We ran r2SCAN+rVV10 on C10H8BrNO2 (P-1) and found that its shortest C–Br bond length is 1.91 Å. When Ag2 Au4 La1 Mg1 (No. 166) is calculated with r²SCAN, the interband part of Im ε(ω) at a photon energy of 3 eV is 6.7 and the interband part of Im ε(ω) at a photon energy of 5 eV is 5.5. When Cl6 In1 Na1 Sr2 (No. 146) is calculated with HSE06, the calculated E_g^dir is 4.40 eV and the calculated electronic band gap E_g with SOC included is 4.38 eV. We ran r²SCAN on S1 Sb1 Zr2 (No. 160) and found that its shear modulus μ is 63.3 GPa, its E is 161 GPa, its Poisson coefficient is 0.27, its density is 6.68 g/cm3, its hydrostatic bulk modulus is 118 GPa and its Ranganathan–Ostoja-Starzewski anisotropy index is 0.54. When Mn2 O9 Rh1 Sr3 (No. 164) is calculated with r2SCAN+U, the hydrostatic bulk modulus is 166 GPa. We ran r2SCAN+rVV10 on Cd1 Cl8 Pb1 Sr2 (No. 10) and found that its shortest Cd–Cl bond length is 2.64 Å, its shortest Pb–Cl bond length is 2.85 Å and its shortest Sr–Cl bond length is 2.86 Å. When La1 P4 Rh6 (No. 187) is calculated with r²SCAN, the small-sphere absorption in water over the 400–700 nm range is 11 μm²/μm³ and the small-sphere absorption in water over the 700–1350 nm range is 4.7 μm²/μm³. We ran r²SCAN on Ge1 Mo1 Ti2 (No. 123) and found that its heat of formation is -0.48 eV per atom.